Calculations on Cu2Gd2As3O(104) surface in P4/nmm, tetragonal with r2SCAN yield a work function φ of 4.2 eV. Calculations on Sn3Sr2O8 in C2/m, monoclinic (temperature: 300, mass of: Sn, mass: 47.9) with Boltzmann equation in the hybrid HSE06, with Sn's mass set to 47.9 yield an average κL at 300 K (HSE06 BTE, one element's mass modified) of 8.88 W m-1 K-1, a maximum directional κ_lat at T = 300 K from the phonon BTE with HSE06 force constants and an artificial mass for one element of 10.54 W m-1 K-1, a phonon thermal conductivity κph in the lowest-κ direction at 300 K, from the Boltzmann equation with the HSE06 hybrid functional and a modified mass for one element of 7.19 W m-1 K-1, a lattice thermal conductivity anisotropy ratio κ_max/κ_min at 300 K (BTE, HSE06, one element's mass changed) of 1.47, an average κL without isotope scattering at 300 K (HSE06 BTE, one element's mass modified) of 8.93 W m-1 K-1 and a phonon ⟨Γ/ω⟩ at 300 K (HSE06, BTE, modified mass for one element) of 1.44 %. Calculations on ZnBeSi2N4 in Pc with TASK yield a calculated bandgap energy of 5.9 eV. With Meep, on r²SCAN+rVV10 with the gap of HSE06, we obtain for scheelite-type rubidium perrhenate an efficiency η of a metalens zone (λ = 532 nm) of 18.9 %.